Simulation summary

* diamond cubic Si (Fd-3m), substitutional nitrogen atom adjacent to a substitutional selenium atom, q = 0, C3v: RPBE at r²SCAN's lattice mean distance from N to 3 Si neighbours (for the defect's N, 64-site cell, one k-point) 1.848 Å
* 4H-SiC, nitrogen atom occupying a carbon lattice site adjacent to a silicon vacancy defect, 4H polytype, charge state -2, C1 symmetry, close to Cs: HSE06 at r²SCAN's lattice mean distance from N to 3 Si neighbours (for the defect's N) 1.763 Å